First-principles data

Ba2Rh2Sn (space group C2/c)
functional: r2SCAN
Vzz(Ba): -13.4 ×10²¹ V/m²
electric field gradient asymmetry η at the barium nucleus: 0.88
Ba NQCC (absolute value): 76.4 MHz
highest-frequency Ba NQR line: 42.8 MHz
Vzz(Rh): -3.44 ×10²¹ V/m²
electric field gradient asymmetry η at the rhodium nucleus: 0.71

WMnPt14 (space group P4/mmm)
functional: r2SCAN
electron occupation of the 5d subshell per tungsten atom: 4.7
centroid of the occupied W 5d PDOS (EF = 0): -3.95 eV
electron occupation of the 3d subshell per manganese atom: 5.5
centroid of the occupied Mn 3d PDOS (EF = 0): -2.90 eV
electron occupation of the 5d subshell per platinum atom: 8.9
centroid of the occupied Pt 5d PDOS (EF = 0): -3.52 eV

Na2TlAcBr6 (space group R3)
functional: HSE06
computed VBM–CBM gap: 4.98 eV

BaAgSi2 (space group Cmcm)
functional: r2SCAN
shear modulus μ: 38.8 GPa
elastic modulus: 95.8 GPa
Poisson ratio: 0.24
ρ: 5.36 g/cc
K: 59.5 GPa
elastic anisotropy index Aᵁ: 0.18

ZrAgAu2 (space group Pmmn)
functional: r2SCAN
lightness in the CIE L*a*b* color space: 79
redness (a*): -4
CIE b*: 8
C* value in CIELAB color space: 9

Ba2Au3As (space group Fmmm)
functional: r2SCAN
mean Bader effective charge QB of Ba: 1.39 e
mean Bader effective charge QB of Au: -0.68 e
mean Bader effective charge QB of As: -0.74 e

Li8FeO6 (space group P-1)
functional: HSE06
highest Fe on-site moment magnitude within atom-centered spheres: 3.36 μB
highest O on-site moment magnitude within atom-centered spheres: 0.12 μB

Hf3B4 (space group Immm)
functional: r2SCAN
formation energy: -0.91 eV/atom

WP3O9 (space group Cc)
functional: r2SCAN+U
ratio of bulk modulus to shear modulus: 1.70
longitudinal wave speed cL: 4.78 km/s
transverse wave speed cT: 2.75 km/s
average sound speed v_avg: 3.05 km/s
Debye temp.: 383 K
amorphous limit of the lattice thermal conductivity: 1.0 W/m-K

Sb2Se (space group C2/m)
functional: r2SCAN+rVV10
wavelength of the reflectance dip: 600 nm
reflectance at the local minimum of the reflection spectrum: 53 %

Cs6AuH3F2 (space group C2/m)
functional: r2SCAN+rVV10 shifted to the HSE06 gap
direct absorption onset at α = 1 μm⁻¹: 2.87 eV
computed optical absorption onset relative to Eg: 0.01 eV
direct absorption onset at α = 10 μm⁻¹: 3.60 eV
direct absorption coefficient at 589 nm: 0.00 per μm
maximum theoretical PV efficiency for a 0.5-micrometer-thick absorber (direct absorption only): 6.0 %

Na6H5Cl (space group C2/m)
functional: r2SCAN
formation energy: -0.56 eV/atom

BaCaSn3 (space group P42/mmc)
functional: r2SCAN
DOS at EF with SOC: 0.34 per eV per atom

TlRu2(P2O7)2 (space group P-1)
functional: r2SCAN
electron effective mass along an axis tilted 24 degrees from [11−1]: 7.4 m_e
electron effective mass along an axis tilted 12 degrees from [1−1−1]: 13 m_e

Fr2OsCl6 (space group Fm-3m)
functional: r2SCAN+rVV10
formation energy: -1.52 eV/atom

Ti3Ru4Al (space group I4/mmm)
functional: r2SCAN
bare Drude plasma energy: 4.14 eV
smallest eigenvalue of the unscreened plasma frequency tensor: 3.56 eV
lowest plasmon energy: 16.31 eV
solar absorptance αs (opaque): 46 %
luminous transmittance of a 10 nm thick film: 11 %
spectral extent of optical hyperbolicity: 0.00 eV